Simulation summary

Q: What does HSE06 on r2SCAN geometries give for an O atom (bonded to 2 In and 2 Zn; 3.96 Å from the defect) at an O vacancy (charge 0; the missing O was bonded to 2 In and 2 Zn; nearest metals In at 1.5 Å, Zn at 2.3 Å, In at 2.3 Å, Zn at 3.3 Å and Ga at 3.4 Å) in reduced-density amorphous InGaZnO4 (ρ = 5.24 g cm⁻³) (remark: such values missed their lab check; a learned potential made the glass)?
A: The C_Q(¹⁷O) is 4.57 MHz.